DFT results

[TPSS] tetragonal AlMo₂ (space group I4/mmm): volume per atom = 15 Å^3/atom